Simulation summary

| formula | symmetry | case | method | remark | result |
|---|---|---|---|---|---|
| SmCdGa | #189 | n-type conduction | HSE06 | - | maximum power factor per unit relaxation time (PF/τ) at 300 K 1.1 ×10¹⁰ W/(m K² s); maximum power factor per unit relaxation time (PF/τ) at 600 K 5.2 ×10¹⁰ W/(m K² s); maximum power factor per unit relaxation time (PF/τ) at 900 K 11 ×10¹⁰ W/(m K² s) |
| Ni₂PdF₆ | #136 | - | r2SCAN+U | - | lattice vibrational free energy at 50 K 51 meV atom⁻¹; lattice vibrational free energy at 100 K 49 meV atom⁻¹; lattice vibrational free energy at 200 K 37 meV atom⁻¹; lattice vibrational free energy at 298 K 17 meV atom⁻¹; lattice vibrational free energy at 600 K -83 meV atom⁻¹; lattice vibrational free energy at 1000 K -274 meV atom⁻¹ |
| AgCrP₂Se₆ | #5 | - | r2SCAN+rVV10 and PBEsol+U | signs depend on the cell's orientation | piezoelectric stress constant (e14) 0.01 C/m2; piezoelectric stress constant (e16) 0.05 C/m2; piezoelectric stress constant (e21) 0.06 C/m2; piezoelectric stress constant (e22) -0.05 C/m2; piezoelectric stress constant (e23) -0.02 C/m2; piezoelectric stress constant (e25) -0.01 C/m2 |
| Ca3CoNb2O9 | P21/c | - | r2SCAN+U | without LO-TO splitting | highest Γ-point phonon frequency 800 cm⁻¹ |
| NaLiNb₂Se₄ | #164 | T/K = 300 | r²SCAN | - | phonon thermal conductivity along the a axis 11 W/(m·K); κ_L,b 11 W/(m·K); phonon thermal conductivity parallel to c 2.0 W/(m·K) |
| Sr4CrTaO8 | Cmmm | - | r2SCAN+U | - | average volume per atom 14 Å³/atom |
| manganese thiochromite (MnCr₂S₄) | #12 | - | r²SCAN | without LO-TO splitting | highest Γ-point phonon frequency 367 cm⁻¹ |
| copper silver sulfide (AgCuS) | #62 | n-type conduction | r2SCAN with spin–orbit coupling | The undoped crystal's own electrons and holes change the coefficient by 10 μV/K or more up to 10¹⁸ per cm³ at 600 K and up to 10¹⁹ at 900 K, and the second set's often at heavier doping and lower temperature too. Those values hang on the gap, and on giving electrons and holes the same relaxation time. r2SCAN usually makes a gap too narrow. HSE06 gives these bands a gap of 1.23 eV | Seebeck coefficient at 600 K and a carrier concentration of 1e+18 cm⁻³ -613 μV K⁻¹; Seebeck coefficient at 600 K and a carrier concentration of 1e+19 cm⁻³ -489 μV K⁻¹; Seebeck coefficient at 600 K and a carrier concentration of 1e+20 cm⁻³ -298 μV K⁻¹; Seebeck coefficient at 600 K and a carrier concentration of 1e+21 cm⁻³ -125 μV K⁻¹ |